DFT-r2SCAN predicts that Se substituting for As (site 3 of 3) in Al5BN3As3 (P3m1) (1 in 12) has a substitutional energy of -0.2 eV.
SevenNet-l3i5 (machine-learned potential) gives As incorporated on the Ti sublattice in tetragonal strontium titanium trioxide (1 in every 8 substituted) a substitutional energy of 6.5 eV.
DFT-PBEsol predicts that La substituting for Ba in BaSrBiSbO6 (R3) (1 in 4) has a substitutional energy of -0.2 eV.
r²SCAN+D3(BJ) gives Sb incorporated on the Se sublattice (site 7 of 7) in trigonal Sn3GeSSe7 (P3m1) (1 in every 28 substituted) (remark: doubtful) a substitutional energy of 2.1 eV.
WC predicts that Hg incorporated on the Zn sublattice in cubic Au7Zn (Fm-3m) (1 in every 4 substituted) (remark: doubtful: it includes the strain energy of another functional's geometry) has a substitutional energy of 0.0 eV.
r²SCAN-L predicts that Hg incorporated on the Al sublattice (5-fold site) in monoclinic Ti2CoCu3Al2 (Pm) (1 in every 8 substituted) (remark: doubtful: it includes the strain energy of another functional's geometry) has a substitutional energy of 1.6 eV.
PET-OMat-S (machine-learned potential) predicts that Sr incorporated on the Ca sublattice in hexagonal CaRh3Sn2 (P6mm) (1 in every 6 substituted) has a substitutional energy of 0.0 eV.
PET-OMat-S (machine-learned potential) gives Fe incorporated on the Co sublattice in trigonal Co2AlSi2 (P-3m1) (1 in every 18 substituted) a substitutional energy of 0.4 eV.